Computed values

When KTmSiS4 (P2_1) is calculated with DFT-r2SCAN, the electron mass parallel to the b-axis is 0.84 mₑ, the effective mass of electrons at an angle of 2° to the crystallographic a axis is 1.0 mₑ and the electron effective mass in a direction tilted 2 degrees from the perpendicular to the ab plane is 9.1 mₑ.

We ran DFT-r2SCAN on AuIn2 (Fm-3m) and found that its Au 5d partial density of states at the Fermi level per eV per Au atom is 0.076, its In 5s partial density of states at the Fermi level per eV per In atom is 0.12 and its In 5p partial density of states at the Fermi level per eV per In atom is 0.29.

We ran r2SCAN+rVV10 on C7H8BBrO3 (P-1) and found that its energy separation ΔE to the next valence band is 0.10 eV.

When La3CF5 (C2/c) is calculated with DFT-HSE06, the calculated band gap Eg is 3.1 eV.

We ran DFT-r2SCAN on NbAuGa (P2_1/m) and found that its product of resistivity and electron mean free path along the least favourable axis is 22.7 ×10⁻¹⁶ Ω m².

We ran DFT-r2SCAN on AcFePH (P4/nmm) and found that its density of states at the Fermi level is 0.10 per eV per atom.

When La2Ag2Ga (C2/m) is calculated with DFT-r2SCAN, the free-carrier plasma frequency is 2.39 eV, the r.m.s. Fermi speed is 2.53 ×10⁵ m/s, the figure of merit ρ0λ is 23.5 ×10⁻¹⁶ Ω m², the ħω_p,min is 1.99 eV, the ħω_p (max) is 2.60 eV and the resistivity × MFP along the best axis is 20.5 ×10⁻¹⁶ Ω m².

When Sr2Zn2Sn3 (Cmcm) is calculated with DFT-r2SCAN, the nearest-neighbour Zn–Zn distance is 2.65 angstrom, the nearest-neighbour Zn–Sn distance is 2.73 angstrom, the nearest-neighbour Sr–Zn distance is 3.30 angstrom and the nearest-neighbour Sr–Sn distance is 3.40 angstrom.

We ran DFT-r2SCAN on K2TiO2Se (C2/c) and found that its r²SCAN bandgap excluding SOC is 2.47 eV.

When EuMnPO (Pmc2_1) is calculated with DFT-HSE06, the calculated band gap Eg is 0.2 eV.

When paramontroseite VO2 (Pnma) is calculated with r2SCAN+U, the ⟨V_Bader⟩(V) is 7.0 Å^3 and the ⟨V_Bader⟩(O) is 12.6 Å^3.

When MgZr4Pd5 (P4/mmm) is calculated with DFT-r2SCAN, the 4d orbital population per Zr atom (occupied states) is 2.9, the Zr 4d-band center vs. EF (occupied states) is -2.48 eV, the 4d orbital population per Pd atom (occupied states) is 9.3 and the Pd 4d-band center vs. EF (occupied states) is -3.78 eV.

When LaPtAg (Pnma) is calculated with DFT-r2SCAN, the bulk modulus is 93 GPa.

We ran DFT-r2SCAN on Li7Nb8O24 (P1) and found that its ⟨q_Bader⟩(Li) is 0.91 e, its ⟨q_Bader⟩(Nb) is 2.88 e and its ⟨q_Bader⟩(O) is -1.22 e.

When Sr2Au3Sn (Imm2) is calculated with DFT-r2SCAN, the ΔEf is -0.7 eV/atom.

We ran r2SCAN+rVV10 on C6H8O6 (P2_1) and found that its convex hull distance ΔE_hull is 219 meV/atom, its E_coh is 4.73 eV/atom and its crystal density is 1.87 g/cm^3.